DFT results

At the PBEsol+SOC level, monoclinic HfVS3Se [#6] shows a near-Fermi-level density of states (DOS, window half-width ≈ 0.2 eV) of 0.510 states/eV per atom, a largest atomic spin magnetic moment of 1.089 μB and a magnitude of the largest atomic orbital magnetic moment of 0.022 μB.
At the DFT (r2SCAN) level, MgZnSiAl2 [I4mm] (+2% uniaxial strain along [110]) shows a near-Fermi-level density of states (DOS, window half-width ≈ 0.2 eV) of 0.298 states/eV per atom, a strain energy of 1.349 meV atom⁻¹ and a uniaxial tensile stress (negative in compression) of 1.384 GPa.
According to DFT (PBEsol), cubic SrNbO3 (under biaxial strain of +2% in the (001) plane, other dimensions fixed) has a near-Fermi-level density of states (DOS, window half-width ≈ 0.2 eV) of 0.252 states/eV per atom, a strain energy of 13.60 meV atom⁻¹ and a mean in-plane stress (negative in compression) of 8.182 GPa.
According to DFT (r2SCAN), orthorhombic SrMg2Li6 [#71] has a near-Fermi-level density of states (DOS, window half-width ≈ 0.2 eV) of 0.569 states/eV per atom.
At the MS0 level, trigonal Lu3PBi2 [#164] shows a near-Fermi-level density of states (DOS, window half-width ≈ 0.2 eV) of 0.204 states/eV per atom.
According to mBEEF, CuTiNS [R-3m] has a near-Fermi-level density of states (DOS, window half-width ≈ 0.2 eV) of 0.120 states/eV per atom.
At the BLYP level, monoclinic Sr2Au2InGa5 [#5] shows a near-Fermi-level density of states (DOS, window half-width ≈ 0.2 eV) of 0.413 states/eV per atom.
According to DFT (r2SCAN), cubic AuCu [#221] has a near-Fermi-level density of states (DOS, window half-width ≈ 0.2 eV) of 0.291 states/eV per atom, a ⟨vF⟩ of 11.27 10⁵ m/s, a C11 of 153.2 GPa, a C12 of 158.6 GPa and a C44 of 75.96 GPa.
According to WC, MnAl [Pm-3m] (-0.75% uniaxial strain along [111]) has a near-Fermi-level density of states (DOS, window half-width ≈ 0.2 eV) of 1.028 states/eV per atom, a ⟨vF⟩ of 2.669 10⁵ m/s, a spin polarisation of the electronic states near the Fermi level of -82.55 %, a largest atomic spin magnetic moment of 1.816 μB, a strain energy of 0.589 meV atom⁻¹ and a uniaxial tensile stress (negative in compression) of -2.055 GPa. Measurements on unstrained MnAl (τ, P4/mmm) find an ordered moment of 1.94 μB (for Mn).
According to DFT-LDA, In2Sn2O5 [P-3m1] (on the lattice of In2Zn2O5) has a near-Fermi-level density of states (DOS, window half-width ≈ 0.2 eV) of 0.081 states/eV per atom.
At the vdW-DF2 level, hexagonal AlB2 [#191] shows a near-Fermi-level density of states (DOS, window half-width ≈ 0.2 eV) of 0.133 states/eV per atom.
According to DFT (PBEsol), trigonal Gd2Pd6In [#164] (+0.75% strain applied along the [0001] axis) (remark: doubtful) has a near-Fermi-level density of states (DOS, window half-width ≈ 0.2 eV) of 0.387 states/eV per atom.
At the hybrid DFT (HSE06) level, B2 VRu [Pm-3m] (+2.4% uniaxial strain along [111], other dimensions held) shows a near-Fermi-level density of states (DOS, window half-width ≈ 0.2 eV) of 1.218 states/eV per atom, a ⟨vF⟩ of 3.925 10⁵ m/s, a strain energy of 6.996 meV atom⁻¹ and a uniaxial tensile stress (negative in compression) of 7.673 GPa.
At the DFT (PBEsol) level, a nanosheet of ZrSnSe4 shows a near-Fermi-level density of states (DOS, window half-width ≈ 0.2 eV) of 0.206 states/eV per atom.
At the DFT-LDA level, tetragonal CdSnTe2 [#123] (at the lattice parameters of PbSnTe2) shows a near-Fermi-level density of states (DOS, window half-width ≈ 0.2 eV) of 0.261 states/eV per atom, a ⟨vF⟩ of 6.079 10⁵ m/s, a Voigt–Reuss–Hill shear modulus of 20.73 GPa, an aggregate Young's modulus Y (VRH) of 50.90 GPa, a C11 of 58.19 GPa and a C12 of 24.33 GPa.
At the v2-sregTM level, tetragonal CuSbAs2 [#122] (+3% equibiaxial strain in (001)) shows a near-Fermi-level density of states (DOS, window half-width ≈ 0.2 eV) of 0.136 states/eV per atom.
According to SCAN+rVV10, tetragonal Hf2Ti2MoIr3 [#119] (+0.5% equibiaxial strain in (001)) (remark: doubtful: the average over energy may be far from the value at the Fermi level itself, and can even change the other way) has a near-Fermi-level density of states (DOS, window half-width ≈ 0.2 eV) of 0.419 states/eV per atom.
At the DFT (PBEsol) level, Sc3Pd2Hg [P4/mmm] shows a near-Fermi-level density of states (DOS, window half-width ≈ 0.2 eV) of 0.756 states/eV per atom, a Voigt–Reuss–Hill shear modulus of 38.90 GPa, an aggregate Young's modulus Y (VRH) of 104.1 GPa, a C11 of 146.0 GPa, a C12 of 79.87 GPa and a C13 of 93.70 GPa.
At the MS-B86bl level, monoclinic NbTe2 [#12] (+3% equibiaxial strain in (010)) shows a near-Fermi-level density of states (DOS, window half-width ≈ 0.2 eV) of 0.421 states/eV per atom.
According to hybrid DFT (HSE06), tetragonal Ru2CuNiAl4 [#99] has a near-Fermi-level density of states (DOS, window half-width ≈ 0.2 eV) of 0.241 states/eV per atom, a Voigt–Reuss–Hill shear modulus of 100.8 GPa, an aggregate Young's modulus Y (VRH) of 253.5 GPa, a C11 of 293.3 GPa, a C12 of 131.0 GPa and a C13 of 101.6 GPa.
At the DFT (PBEsol) level, ScRhGe [P-62m] shows a near-Fermi-level density of states (DOS, window half-width ≈ 0.2 eV) of 0.412 states/eV per atom.
At the vdW-DF-cx level, orthorhombic Y2TaCo2 [#71] shows a near-Fermi-level density of states (DOS, window half-width ≈ 0.2 eV) of 0.950 states/eV per atom.
At the DFT (r2SCAN) level, orthorhombic GeCSn6 [#35] (remark: doubtful) shows a near-Fermi-level density of states (DOS, window half-width ≈ 0.2 eV) of 0.234 states/eV per atom.
According to HSE12, hexagonal Hf2Si [#189] has a near-Fermi-level density of states (DOS, window half-width ≈ 0.2 eV) of 0.261 states/eV per atom and an E − E(I4/mcm) of 85.79 meV atom⁻¹.